Crystal  Case  Functional  Remark  ETS − EIS, with the reactants adsorbed separately as the initial state [eV]
the reaction CH3NC(CH3)NC* + O* → CH2NC(CH3)NC* + OH* on Ru(10-15)  -  RPBE//rev-vdW-DF2  -  1.68
the reaction MoCl4* + Si* → MoCl3* + SiCl* on Mo(110) precovered with 10.7 Si per nm²  1.12 nm² cell  rev-vdW-DF2  this method missed its lab check on clean surfaces' barriers; an adsorbed state may be short-lived; the saddle has no imaginary mode on a rigid slab; the surface itself rearranges; a lower minimum lies just before the saddle  0.17